DFT results

| compound | symmetry | system | method | remark | result |
|---|---|---|---|---|---|
| (111)-oriented SrTiO$_{3}$/CaTiO$_{3}$ perovskite superlattice | - | 1 and 3 cation planes in turn, stress-free, space group P21 | r2SCAN+rVV10 | not checked against measurements | relative contribution of O orbitals to the VB edge 0.95; proportion of the conduction band edge derived from titanium states 0.95 |
| Al$_{3}$YN$_{4}$ | Cm | H$_{\mathrm{N}}$ defect, an ordered alloy, on the 2a site with 2 Al + 2 Y neighbours at a mean 1.99 Å | HSE06 | - | most positive stable charge state 2 e; lower end of the stable charge-state range 0.00 e |
| gas-phase dissociative electron attachment e⁻ + Ir(cod) → Ir⁻ + cod | - | cod: 1,5-cyclooctadiene | ωB97M-V//ωB97X-D3(BJ) | not checked against measurements; far from the other functionals | minimum energy thermochemically required for the reaction at 0 K 1.59 eV |
| amorphous HfSiO4 | - | reaction Hf-O + NH3 → Hf-NH2 + H-O of one molecule with one Hf-O bond, at one 2.16 Å bond picked as typical, with the attacked Hf bonded to 7 O, and the leaving O to 3 Hf at angles of 90° and 147° to the bond, at the transition state | r2SCAN+rVV10 | a learned potential made the glass; other bonds change too; the attacked bond doesn't fully break | net atomic charge on the attacked Hf (Bader) 2.62 e; Bader charge q(O) of the leaving atom -1.35 e; Bader charge q of the N from the incoming molecule -1.40 e; AIM charge on the hydrogen atom being transferred 0.64 e |
| Mo | Im-3m | free-standing 1.1 nm thick (100) film, 7 atomic layers, with 10.1 N atoms/nm² adsorbed in an ordered layer on the top face | r2SCAN | magnetic here, unlike the bulk, perhaps spuriously | N height above the topmost atom of the film 0.25 angstrom; closest contact distance from adsorbed nitrogen to any molybdenum atom 2.03 angstrom |
| gas-phase reaction e + AlCl(OH$_{2}$) → H$_{2}$O⁺ + AlCl + 2e | - | - | PBE0-D3(BJ)//ωB97X-D3(BJ) | not checked against measurements | minimum energy thermochemically required for the reaction at 0 K 12.74 eV |
| clean Pt(111) | - | reaction [C4H9S]* + MoO2Cl2 → Cl* + [C4H9S]MoO2Cl at a full inhibitor layer of butanethiol (bound by BuSH → C4H9S* + ½ H2; 5.4 per nm²), 1.67 nm² cell | rev-vdW-DF2//r2SCAN+rVV10 | not checked against measurements; from a constrained structure, not a true saddle; the top may be a constrained point on the way into the layer | transition-state energy relative to the separated reactants 1.51 eV |
| m-HfO$_{2}$ | - | C$_{\mathrm{i}}$ defect, charge +1, spin 1/2, about C1 symmetry | DD-PBE0 on HSE06 geometries | - | total spin population on the C atoms 0.61 electrons; total spin population on the Hf atoms 0.10 electrons; total spin population on the O atoms 0.29 electrons |
| amorphous Ta2O5 with 4.7 OH per nm² | - | MoO2Cl2 adsorbed on a full inhibitor layer of bis(dimethylamino)dimethylsilane (bound by SiMe2(NMe2)2 + H* → SiC4H12N* + C2H7N; 3.1 per nm²), 1.27 nm² cell, gas at 10 Pa | transition-state theory on rev-vdW-DF2//r2SCAN+rVV10 | not checked against measurements; one patch of a glass that a learned potential made; the slab has a lower form; with estimated vibrations | lg θ$_{eq}$ for molecular adsorption at 400 °C, with no reactions considered -8.7 |
| hydroxylated anatase TiO$_{2}$(001) (4.7 terminal OH nm⁻²) | - | reaction O-H* + ZnEt2 → O-ZnEt* + C2H6 (first ligand exchange), 1.28 nm² cell | transition-state theory on r2SCAN+rVV10 | this method missed its lab check on barriers | log10 of the rate constant in s⁻¹ from the adsorbed state at 100 °C 9.9; log10 of the rate constant in s⁻¹ from the adsorbed state at 200 °C 10.4; log10 of the rate constant in s⁻¹ from the adsorbed state at 300 °C 10.8; log10 of the rate constant in s⁻¹ from the adsorbed state at 400 °C 11.0 |
| 4H-SiC | - | Si$_{\mathrm{C}}$–C$_{\mathrm{Si}}$, 4H polytype, charge 0, Cs symmetry, local vibrational mode: the 3rd highest of 4, in a phonon gap | PBEsol at r2SCAN's lattice | its lab check passed, but had no case like this | harmonic vibrational frequency 717 cm-1 |
| α-PbO2-type TiO2 with 1 In for Ti and 1 Cl for O in 8 formula units | - | lowest arrangement found, stress-free | LDA | the same calculation in r2SCAN+rVV10 missed its lab check; these methods wrongly put other TiO2 phases below rutile; the α-PbO2-type cell's phonons weren't tested | energy relative to rutile 15.1 meV per formula unit |
| reaction Rh(C2H4)2(acac)(g) → Rh(s) + 7/2 C2H4(g) + 2 CO(g) + 1/2 H2(g) | - | acac: acetylacetonate | r2SCAN+rVV10//rev-vdW-DF2 | this method missed its lab check, putting depositions too far uphill | reaction energy (electronic) 4.15 eV; reaction Gibbs energy at 200 °C with all gaseous species at partial pressures of 1 bar 0.00 eV; reaction Gibbs energy at 300 °C with all gaseous species at partial pressures of 1 bar -0.77 eV; reaction Gibbs energy at 400 °C with all gaseous species at partial pressures of 1 bar -1.53 eV |
| InGaZnO$_{4}$ in the amorphous phase | - | O atom (bonded to 1 In, 2 Ga and 1 Zn at 1.86 to 2.22 Å), defect-free, quenched sample 3 | r2SCAN with semicore states | such values missed their lab check; a learned potential made the glass | C_Q (e²qQ/h) of ¹⁷O 1.84 MHz |
| (La, Nb) co-doped monoclinic HfO$_{2}$ (P21/c) with 6.25% La and 6.25% Nb on the cation sites | - | stress-free, one quasi-random Hf28La2Nb2O64 cell | HSE06 | not checked against measurements | shortest edge length of the pseudo-cubic unit cell 5.161 angstrom; length of the middle pseudocubic axis 5.196 angstrom; longest pseudocubic axis 5.343 angstrom |
| reaction AlH3(N(CH3)3)* → AlH2(N(CH3)3)* + H* on Al/Sc-terminated Al3Sc(111) precovered with 10.3 Sc per nm² | - | 1.16 nm² cell | rev-vdW-DF2 | this method missed its lab check on clean surfaces' barriers; the saddle has no imaginary mode on a rigid slab | transition-state energy relative to the gas-phase reactant -2.63 eV |